Calculated properties

the surface reaction CH3CCHC(CH2)O* → CH2CCHC(CH2)O* + H* over η2-CuAl(001) (Al/Cu termination, b < c < a setting) was studied in RPBE//rev-vdW-DF2 (remark: not checked against measurements), where its reaction energy relative to isolated adsorbed species, without coadsorbate interactions equals 0.69 eV.

The reaction As-Se + HF → As-F + H-Se of one molecule with one As-Se bond in amorphous As2Se3 (at one 2.49 Å bond picked for a low transition state, with the attacked As bonded to 3 Se, and the leaving Se to 2 As at an angle of 90° to the bond) was studied in r2SCAN+rVV10 (remark: not checked against measurements; a learned potential made the glass), where its pre-reaction complex (PRC) formation energy from the free gas molecule and the empty glass host equals -0.34 eV.

Within PBEsol ΔSCF on r2SCAN geometries, N on C's site next to Si on C's site in 4H-SiC (space group P63mc) (4H polytype, charge -1, on the C site with 4 Si at 1.89 Å and the C site with 4 Si at 1.88 to 1.90 Å, atom: Si with 4 Si at 2.16 to 2.21 Å, part of the defect) (remark: such values missed their lab check; the frozen core may make Si's shifts 10 to 20% too large) is found to have a Si 2p BE shift referenced to the mean over Si sites in the pristine host of -3.12 eV.

A Fe atom occupying a Hf lattice site (Fe_{Hf}) in hafnon (HfSiO4) (charge -1, spin 5/2, about D2d symmetry, nucleus: Si with 4 O at 1.62 to 1.63 Å, 3.56 Å from the atom with the most spin, mean of 4 alike) was studied in PBEsol on HSE06 geometries (remark: the isotropic part lacks core polarization), where its Fermi-contact hyperfine coupling a for silicon-29 equals -3.17 MHz and its silicon-29 dipolar hyperfine coupling constant (A∥ − A_iso)/2 equals -0.59 MHz.

Within PBEsol, P diffusion along the coincidence interface of Rh(111) with N-terminated WC-type TaN(0001) (matched at 16:13 surface cells, rotated by 13.9°, TaN strained by 1.5% and 1.5%) (remark: the same calculation in r2SCAN missed its lab check; an idealized interface) is found to have an energy difference between substitutional P and the most stable state of P there of 0.00 eV and an energy of substitutional P paired with an Rh-site vacancy, relative to the lowest-energy P state there of 0.16 eV.

Within r2SCAN+rVV10, (0001)-oriented wurtzite Zn0.67Mg0.33O between shorted (111)-oriented palladium electrodes (8 ML (cation planes), zigzag-chain ordered alloy, fcc Pd strained in-plane to the film, ideal abrupt interfaces, single domain, interface that P points into) (remark: not checked against measurements) is found to have a vertical distance between the outermost film cations and the electrode's surface plane of 2.30 Å, a Δz_buckling (first electrode layer) of 0.16 Å, an areal Bader charge density of the nearer half of the electrode of -2.52 e/nm², an average Bader charge of the film's outermost O atoms of -1.38 e and a maximum protrusion of film oxygen beyond the film's outermost cations of -0.67 Å.

Within r2SCAN on HSE06 geometries, Sc on Zr's site next to a vacancy of O in monoclinic ZrO2 (space group P21/c) (charge +2, spin 1/2, on the O site with 3 Zr at a mean 2.09 Å, about C1 symmetry, nucleus: Zr with 7 O at 2.03 to 2.27 Å, 2.22 Å from the atom with the most spin) (remark: the isotropic part lacks core polarization; in a test radical the isotropic part was over 25% off the all-electron value) is found to have a ⁹¹Zr anisotropic hyperfine coupling constant b (A∥ = a + 2b) of -0.49 MHz.

The W_Ru-N_i pair in Ru (space group P63/mmc) (96 atoms in the defect-free supercell) was studied in r2SCAN, where its W–N distance in the lowest-energy configuration found equals 2.02 Å.